According to HSE06@PBE, a free-standing 2D crystal of trigonal MoSTe (P-3m1) (1 layer) has a calculated band gap of 1.68 eV.
According to rev-vdW-DF2, rhombohedral GeSb2SeTe3 (R3m) has a calculated band gap of 0.26 eV.
At the revPBE level, rhombohedral Li2GeWO6 (R-3) shows a calculated band gap of 2.58 eV.
According to DFT-r2SCAN, the (110) facet of cristobalite-like germanium diselenide (I-42d) (8.2 Å film) has a calculated band gap of 1.75 eV. Measurements on bulk GeSe2 (amorphous, glass) find an optical gap of 2.24 eV (approximate).
According to DFT-PBE, the (100) surface of SnCd2Te3 (I4/mmm) (8.8 Å film) (remark: doubtful: the gap is so narrow that the bands may be crossed or inverted) has a calculated band gap of 0.11 eV.
At the DFT-PBE level, the (11-20) facet of trigonal AlGaInP3 (P3m1) (4.0 Å film) shows a calculated band gap of 2.03 eV.
According to SCAN, the (11-20) facet of rhombohedral AlScN2 (R-3m) (7.6 Å film) has a calculated band gap of 0.79 eV.
At the BLYP level, the (11-20) facet of hexagonal vanadium nitride (VN) (P63mc) (8.9 Å film) shows a calculated band gap of 0.00 eV. Measurements on bulk VN (NaCl type, Fm-3m) find a band gap of 0 eV (a metal, no gap).